Simulation summary

With r2SCAN, we obtain for Pd₃Pt₄Ag₂ (P3m1) a density of electronic states at ε_F of 1.02 per eV per atom.